Calculated properties

GaSb/In0.125Al0.625Ga0.25Sb on GaSb(001) / HSE06 + SOC / electron barrier from the first layer into the second: 0.439 eV / hole barrier from the first layer into the second: 0.225 eV / calculated first layer's gap: 0.589 eV / calculated second layer's gap: 1.253 eV
2D heterostructure MoxW1−xS2 (x = 0.5)/ZrSeS / HSE06 with r2SCAN's spin-orbit shift / calculated lower sheet's gap: 1.376 eV / calculated upper sheet's gap: 2.051 eV